In5Ga4Sn (Cm) by DFT (r2SCAN) => Drude plasma frequency 7.46 eV, r.m.s. Fermi speed 11.5 ×10⁵ m/s, ρ_0 × λ 10.8 ×10⁻¹⁶ Ω m², minimum unscreened plasma frequency 6.82 eV, ω_p,max 8.18 eV, product of resistivity and electron mean free path along the most favourable axis 9.20 ×10⁻¹⁶ Ω m²
rhodium diselenide (Pnma, no. 62) by DFT (r2SCAN) => Drude plasma frequency 0.72 eV, r.m.s. Fermi speed 1.57 ×10⁵ m/s, ρ_0 × λ 163 ×10⁻¹⁶ Ω m², minimum unscreened plasma frequency 0.64 eV, ω_p,max 0.77 eV, product of resistivity and electron mean free path along the most favourable axis 143 ×10⁻¹⁶ Ω m²
PrNi₂Sn₂ (I4/mmm, no. 139) by DFT (r2SCAN) => Drude plasma frequency 4.69 eV, r.m.s. Fermi speed 5.08 ×10⁵ m/s, ρ_0 × λ 12.4 ×10⁻¹⁶ Ω m², minimum unscreened plasma frequency 4.40 eV, ω_p,max 5.23 eV, product of resistivity and electron mean free path along the most favourable axis 10.7 ×10⁻¹⁶ Ω m²
La₂Pt₂Au₃ (C2/m, no. 12) by DFT (r2SCAN) => Drude plasma frequency 3.71 eV, r.m.s. Fermi speed 5.52 ×10⁵ m/s, ρ_0 × λ 21.1 ×10⁻¹⁶ Ω m², minimum unscreened plasma frequency 3.00 eV, ω_p,max 4.24 eV, product of resistivity and electron mean free path along the most favourable axis 17.1 ×10⁻¹⁶ Ω m²
TmCoSi (Pnma, no. 62) by DFT (r2SCAN) => Drude plasma frequency 2.36 eV, r.m.s. Fermi speed 2.30 ×10⁵ m/s, ρ_0 × λ 21.9 ×10⁻¹⁶ Ω m², minimum unscreened plasma frequency 1.73 eV, ω_p,max 2.96 eV, product of resistivity and electron mean free path along the most favourable axis 13.7 ×10⁻¹⁶ Ω m²
SrLa₂Pt (R3̄m, no. 166) by DFT (r2SCAN) => Drude plasma frequency 2.38 eV, r.m.s. Fermi speed 2.82 ×10⁵ m/s, ρ_0 × λ 26.6 ×10⁻¹⁶ Ω m², minimum unscreened plasma frequency 2.31 eV, ω_p,max 2.52 eV, product of resistivity and electron mean free path along the most favourable axis 23.6 ×10⁻¹⁶ Ω m²
Y₄Pd₃Pt (Pmm2, no. 25) by DFT (r2SCAN) => Drude plasma frequency 4.41 eV, r.m.s. Fermi speed 5.16 ×10⁵ m/s, ρ_0 × λ 13.9 ×10⁻¹⁶ Ω m², minimum unscreened plasma frequency 3.06 eV, ω_p,max 5.28 eV, product of resistivity and electron mean free path along the most favourable axis 9.85 ×10⁻¹⁶ Ω m²
V₃Ni₁₂Al (P6̄m2, no. 187) by DFT (r2SCAN) => Drude plasma frequency 1.99 eV, r.m.s. Fermi speed 1.76 ×10⁵ m/s, ρ_0 × λ 25.4 ×10⁻¹⁶ Ω m², minimum unscreened plasma frequency 1.66 eV, ω_p,max 2.13 eV, product of resistivity and electron mean free path along the most favourable axis 22.7 ×10⁻¹⁶ Ω m²
La₃Au₂Zn₄ (C2/m, no. 12) by DFT (r2SCAN) => Drude plasma frequency 3.97 eV, r.m.s. Fermi speed 4.36 ×10⁵ m/s, ρ_0 × λ 15.0 ×10⁻¹⁶ Ω m², minimum unscreened plasma frequency 3.64 eV, ω_p,max 4.17 eV, product of resistivity and electron mean free path along the most favourable axis 14.1 ×10⁻¹⁶ Ω m²
V2Se3 (C2/c) by DFT (r2SCAN) => Drude plasma frequency 0.89 eV, r.m.s. Fermi speed 1.74 ×10⁵ m/s, ρ_0 × λ 118 ×10⁻¹⁶ Ω m², minimum unscreened plasma frequency 0.70 eV, ω_p,max 1.15 eV, product of resistivity and electron mean free path along the most favourable axis 76.0 ×10⁻¹⁶ Ω m²
ordered W₀.₆₂₅Mo₀.₃₇₅ (P4/mmm, no. 123) by DFT (r2SCAN) => Drude plasma frequency 7.14 eV, r.m.s. Fermi speed 8.56 ×10⁵ m/s, ρ_0 × λ 8.92 ×10⁻¹⁶ Ω m², minimum unscreened plasma frequency 7.01 eV, ω_p,max 7.20 eV, product of resistivity and electron mean free path along the most favourable axis 8.77 ×10⁻¹⁶ Ω m²
Mg₄NiRh₅ (P4/mmm, no. 123) by DFT (r2SCAN) => Drude plasma frequency 5.64 eV, r.m.s. Fermi speed 5.74 ×10⁵ m/s, ρ_0 × λ 9.73 ×10⁻¹⁶ Ω m², minimum unscreened plasma frequency 4.26 eV, ω_p,max 6.22 eV, product of resistivity and electron mean free path along the most favourable axis 8.00 ×10⁻¹⁶ Ω m²
La2Cu3Zn5 (P-4m2) by DFT (r2SCAN) => Drude plasma frequency 4.11 eV, r.m.s. Fermi speed 4.03 ×10⁵ m/s, ρ_0 × λ 13.0 ×10⁻¹⁶ Ω m², minimum unscreened plasma frequency 3.14 eV, ω_p,max 4.52 eV, product of resistivity and electron mean free path along the most favourable axis 10.5 ×10⁻¹⁶ Ω m²
Zn₂Ga₃Al₆ (R3̄m, no. 166) by DFT (r2SCAN) => Drude plasma frequency 10.53 eV, r.m.s. Fermi speed 14.0 ×10⁵ m/s, ρ_0 × λ 6.55 ×10⁻¹⁶ Ω m², minimum unscreened plasma frequency 10.49 eV, ω_p,max 10.61 eV, product of resistivity and electron mean free path along the most favourable axis 6.40 ×10⁻¹⁶ Ω m²
CuCoMnTe3 (P21/m) by r²SCAN+rVV10 => Drude plasma frequency 2.27 eV, r.m.s. Fermi speed 3.88 ×10⁵ m/s, ρ_0 × λ 40.8 ×10⁻¹⁶ Ω m², minimum unscreened plasma frequency 0.85 eV, ω_p,max 3.49 eV, product of resistivity and electron mean free path along the most favourable axis 18.8 ×10⁻¹⁶ Ω m²
gamma-Nb₄N₃ (I4/mmm, no. 139) by DFT (r2SCAN) => Drude plasma frequency 5.50 eV, r.m.s. Fermi speed 6.29 ×10⁵ m/s, ρ_0 × λ 10.7 ×10⁻¹⁶ Ω m², minimum unscreened plasma frequency 4.33 eV, ω_p,max 6.00 eV, product of resistivity and electron mean free path along the most favourable axis 9.49 ×10⁻¹⁶ Ω m²
Sc₂Sb (P4/nmm, no. 129) by DFT (r2SCAN) => Drude plasma frequency 2.95 eV, r.m.s. Fermi speed 3.57 ×10⁵ m/s, ρ_0 × λ 20.7 ×10⁻¹⁶ Ω m², minimum unscreened plasma frequency 1.74 eV, ω_p,max 3.40 eV, product of resistivity and electron mean free path along the most favourable axis 15.7 ×10⁻¹⁶ Ω m²
ScAuSi (Pnma, no. 62) by DFT (r2SCAN) => Drude plasma frequency 1.42 eV, r.m.s. Fermi speed 2.70 ×10⁵ m/s, ρ_0 × λ 69.9 ×10⁻¹⁶ Ω m², minimum unscreened plasma frequency 1.05 eV, ω_p,max 1.66 eV, product of resistivity and electron mean free path along the most favourable axis 51.5 ×10⁻¹⁶ Ω m²
Y₂AgGa₈ (P4/mmm, no. 123) by DFT (r2SCAN) => Drude plasma frequency 5.29 eV, r.m.s. Fermi speed 7.90 ×10⁵ m/s, ρ_0 × λ 14.7 ×10⁻¹⁶ Ω m², minimum unscreened plasma frequency 4.26 eV, ω_p,max 5.73 eV, product of resistivity and electron mean free path along the most favourable axis 12.9 ×10⁻¹⁶ Ω m²
Y₂CoCu (Amm2, no. 38) by DFT (r2SCAN) => Drude plasma frequency 3.56 eV, r.m.s. Fermi speed 3.84 ×10⁵ m/s, ρ_0 × λ 16.3 ×10⁻¹⁶ Ω m², minimum unscreened plasma frequency 2.75 eV, ω_p,max 4.11 eV, product of resistivity and electron mean free path along the most favourable axis 12.1 ×10⁻¹⁶ Ω m²
Nb₃Mo₂ (I4/mmm, no. 139) by DFT (r2SCAN) => Drude plasma frequency 7.34 eV, r.m.s. Fermi speed 7.48 ×10⁵ m/s, ρ_0 × λ 7.10 ×10⁻¹⁶ Ω m², minimum unscreened plasma frequency 6.40 eV, ω_p,max 7.76 eV, product of resistivity and electron mean free path along the most favourable axis 6.35 ×10⁻¹⁶ Ω m²
Sr₂Cu₃ZnGa₄ (P4̄m2, no. 115) by DFT (r2SCAN) => Drude plasma frequency 5.49 eV, r.m.s. Fermi speed 7.03 ×10⁵ m/s, ρ_0 × λ 11.9 ×10⁻¹⁶ Ω m², minimum unscreened plasma frequency 4.26 eV, ω_p,max 6.01 eV, product of resistivity and electron mean free path along the most favourable axis 9.74 ×10⁻¹⁶ Ω m²
Mg₉In₂Bi (P4/mmm, no. 123) by DFT (r2SCAN) => Drude plasma frequency 6.57 eV, r.m.s. Fermi speed 9.97 ×10⁵ m/s, ρ_0 × λ 11.8 ×10⁻¹⁶ Ω m², minimum unscreened plasma frequency 5.90 eV, ω_p,max 6.88 eV, product of resistivity and electron mean free path along the most favourable axis 10.9 ×10⁻¹⁶ Ω m²
Mg₂Pd₂Sn (Immm, no. 71) by DFT (r2SCAN) => Drude plasma frequency 5.80 eV, r.m.s. Fermi speed 7.98 ×10⁵ m/s, ρ_0 × λ 12.7 ×10⁻¹⁶ Ω m², minimum unscreened plasma frequency 4.45 eV, ω_p,max 7.21 eV, product of resistivity and electron mean free path along the most favourable axis 9.07 ×10⁻¹⁶ Ω m²